First-principles data

Al5Ni2Ti4 (P2/m) was studied in r2SCAN meta-GGA, where its ħω_p (intraband, unscreened) equals 2.80 eV, its lowest bare plasma energy over all polarisations equals 2.21 eV, its lowest plasmon excitation energy equals 16.13 eV, its −ε′/ε″ (633 nm) equals 0.06, its solar absorptivity of the opaque material equals 41 % and its luminous transmittance of a 10 nm thick film equals 21 %.
Within r2SCAN meta-GGA, AlAu2Mg (Fm-3m) is found to have an ε2 at 0.5 eV excluding the intraband (Drude) term of 49, an ε2 at 0.75 eV excluding the intraband (Drude) term of 22, an ε2 at 1 eV excluding the intraband (Drude) term of 18, an ε2 at 1.25 eV excluding the intraband (Drude) term of 15, an ε2 at 1.5 eV excluding the intraband (Drude) term of 30 and an ε2 at 2 eV excluding the intraband (Drude) term of 29.
Zn4Cu2Sc (I4/mmm) was studied in r2SCAN meta-GGA, where its modulus of rigidity (G) equals 53.0 GPa, its Young's modulus of elasticity equals 137 GPa, its Poisson ratio equals 0.30, its ρ equals 7.24 g/cc, its hydrostatic bulk modulus equals 112 GPa and its universal anisotropy equals 0.33.
Within r2SCAN meta-GGA, CuCo2La6 (Immm) is found to have a formation energy from the elements of -0.03 eV per atom.
Within r2SCAN meta-GGA, InDy3S6 (Pnnm) is found to have a Bader volume averaged over Dy sites of 15.5 Å3, a Bader volume averaged over In sites of 14.7 Å3 and a Bader volume averaged over S sites of 25.2 Å3.
TmErF6 (Fm-3m) was studied in r²SCAN shifted to the HSE06 gap (remark: 4f levels left out), where its refractive index n (λ → ∞) equals 1.36, its electronic dielectric constant equals 1.86, its refractive index n (λ = 589 nm) equals 1.37, its Abbe coefficient equals 98, its direct optical absorption onset E_onset at 1 μm⁻¹ equals 9.66 eV and its calculated energy difference ΔE (absorption onset minus band gap) equals 0.38 eV.
ZnRuNiTa (I-4m2) was studied in r2SCAN meta-GGA, where its Bader volume averaged over Ta sites equals 13.2 Å3, its Bader volume averaged over Ni sites equals 12.8 Å3, its Bader volume averaged over Ru sites equals 17.4 Å3 and its Bader volume averaged over Zn sites equals 11.6 Å3.
Within r²SCAN+rVV10, ThBiNTe2 (P4/nmm) is found to have a N(EF) including spin-orbit coupling of 0.05 per eV per atom.
rock-salt ytterbium telluride was studied in r²SCAN+rVV10, where its ħω_p (intraband, unscreened) equals 1.16 eV, its lowest plasmon excitation energy equals 12.41 eV, its solar absorptivity of the opaque material equals 75 %, its luminous transmittance of a 10 nm thick film equals 73 % and its absorptive part ε2 of the interband dielectric function averaged from 800 to 2500 nm equals 7.5.
CdBeTe2 (P-4m2) was studied in r²SCAN+rVV10, where its number of 4d electrons per cadmium atom in filled states equals 10, its DOS-weighted average of E − E_VBM over occupied Cd 4d states equals -8.58 eV, its number of 5s electrons per tellurium atom in filled states equals 1.6, its DOS-weighted average of E − E_VBM over occupied Te 5s states equals -11.22 eV, its number of 5p electrons per tellurium atom in filled states equals 4.6 and its DOS-weighted average of E − E_VBM over occupied Te 5p states equals -2.57 eV.
LaNaP4O12 (P2_1/c) was studied in r2SCAN meta-GGA, where its compression modulus equals 47 GPa.
Within r2SCAN meta-GGA, AlMnCrW (F-43m) is found to have an average W Bader charge of -0.62 e, an average Cr Bader charge of -0.06 e, an average Mn Bader charge of -0.70 e and an average Al Bader charge of 1.39 e.
Within r2SCAN meta-GGA, Al4Sr3Si2 (C2/m) is found to have a Drude plasma energy ħΩ_p of 2.80 eV, a √⟨v_F²⟩ of 4.93 ×10⁵ m/s, an interconnect figure of merit ρλ of 32.4 ×10⁻¹⁶ Ω m², an ωp,min of 2.36 eV, a largest intraband plasma frequency of 3.20 eV and a resistivity–mean free path product along the best axis of 24.4 ×10⁻¹⁶ Ω m².
Within r2SCAN meta-GGA, SrMoCoP2 (I-4m2) is found to have a minimum cobalt–phosphorus bond distance d_min of 2.34 Å, a minimum molybdenum–phosphorus bond distance d_min of 2.34 Å and a minimum strontium–phosphorus bond distance d_min of 3.27 Å.
Within r2SCAN meta-GGA, CrLaOS2 (Pnma) is found to have a Js of 0.40 T.
Within r2SCAN meta-GGA, Al4InZn3Ba2 (P-4m2) is found to have a minimum zinc–aluminum bond distance d_min of 2.67 Å, a minimum indium–aluminum bond distance d_min of 2.76 Å and a minimum barium–aluminum bond distance d_min of 3.46 Å.
Within r2SCAN meta-GGA, Rh5Sc2B2Sb (P4/mbm) is found to have a real part of the dielectric function at 633 nm of 6.6 and an Im(ε) at 633 nm of 18.
Pa4MnO10 (I4/m) was studied in r2SCAN meta-GGA, where its Mn magnetic moment equals 4.40 μB and its Pa magnetic moment equals -0.37 μB.
Hf3CaN4 (P6_3/mmc) was studied in r2SCAN meta-GGA, where its λ at the reflectance dip equals 440 nm and its reflectance at the dip minimum equals 10 %.
Within r²SCAN+rVV10, ScLaTe3 (Pnma) is found to have a hole effective mass along the b axis of 0.18 m0, a hole effective mass along c of 0.57 m0 and a hole effective mass along the a axis of 0.62 m0.
C14H10Hg2S2 (P-1) was studied in r²SCAN+rVV10, where its density-of-states mass of conduction electrons equals 1.4 m0, its effective density of states for electrons at room temperature equals 4e+19 cm^-3, its energy difference between the first and second conduction bands equals 0.39 eV, its hole effective mass equals 4.6 m0, its mdh* equals 6.7 m0 and its effective DOS Nv (T = 300 K) equals 4.3e+20 cm^-3.
Within r2SCAN meta-GGA, RuMnCr2 (P4mm) is found to have a λ at the reflectance dip of 650 nm and a reflectance at the dip minimum of 53 %.
ZnPtPd6 (P4/mmm) was studied in r2SCAN meta-GGA, where its average Pd Bader charge equals -0.06 e, its average Pt Bader charge equals -0.23 e and its average Zn Bader charge equals 0.58 e.
AlAu12Ag3 (P4/mmm) was studied in r2SCAN meta-GGA, where its Ag 4d PDOS at EF (states/eV/Ag atom) equals 0.037, its Au 5d PDOS at EF (states/eV/Au atom) equals 0.10 and its Al 3p PDOS at EF (states/eV/Al atom) equals 0.45.
Within r²SCAN+U, RuCoBa2O6 (C2/m) is found to have an average Ba Bader charge of 1.62 e, an average Co Bader charge of 1.58 e, an average Ru Bader charge of 2.03 e and an average O Bader charge of -1.14 e.
Within r2SCAN meta-GGA, Ca2Pd3O8 (R-3m) is found to have an average Ca Bader charge of 1.61 e, an average Pd Bader charge of 1.49 e and an average O Bader charge of -0.96 e.
Within r2SCAN meta-GGA, AcCaAsH2 (Cmcm) is found to have an As-site Vzz of 5.71 ×10²¹ V/m², a η of the EFG at As of 0.64, an unsigned quadrupole coupling constant (QCC) of As of 42.9 MHz, a maximum arsenic nuclear quadrupole resonance (NQR) frequency of 22.9 MHz, a H-site Vzz of -0.077 ×10²¹ V/m² and a η of the EFG at H of 0.07.
Ag4MgCa (F-43m) was studied in r2SCAN meta-GGA, where its atomic volume equals 20.6 Å³ per atom.
double perovskite NbCoSr2O6 (Fm-3m) was studied in r²SCAN+U, where its formation energy from the elements equals -2.80 eV per atom.
Within r²SCAN+rVV10, C12H19Cl3O2 (P2_1) is found to have a formation energy from the elements of -0.27 eV per atom.
Co12Pt17 (I-43m) was studied in r2SCAN meta-GGA, where its dNN(Co–Co) equals 2.34 Å, its minimum cobalt–platinum bond distance d_min equals 2.55 Å and its dNN(Pt–Pt) equals 2.71 Å.
A15 AuNb3 was studied in r2SCAN meta-GGA, where its ħω_p (intraband, unscreened) equals 3.57 eV, its −ε′/ε″ (633 nm) equals 0.23, its solar absorptivity of the opaque material equals 32 %, its luminous transmittance of a 10 nm thick film equals 14 % and its absorptive part ε2 of the interband dielectric function averaged from 800 to 2500 nm equals 70.